Simulation summary

With PBE, we obtain for BAl3PSbAs2 (Amm2, #38) a formation energy per atom of -0.23 eV per atom.
Calculations on Cs2RbF3 (I4/mmm, #139) (under biaxial strain of -1.2% in the (110) plane) with PBE yield a mean atomic volume of 26.7 Å3/atom.